Calculated properties

Q: What does PET-OMat-S (machine-learned potential) give for Cu₂Sc₂S₃Te [C2]?
A: The volume is 19.9 Å³ per atom.